Computed values

| Compound | Space group | Theory | Remark | Result |
|---|---|---|---|---|
| Fe11Ti(PO4)8 | P-1 | r2SCAN+U | - | formation energy from the elements -2.20 eV atom⁻¹ |
| ordered LuScGa0.25Al1.75O6 | P-1 | HSE | without LO-TO splitting | top zone-centre optical mode 728 cm-1 |
| Zr2Te | P4/nmm | GGA-PBEsol | - | modulus of elasticity in shear 45 GPa; modulus of elasticity 113 GPa |
| AlTiTe3Cl(001) | P2/m | r2SCAN+D4 | - | surface energy σ 0.08 J/m² |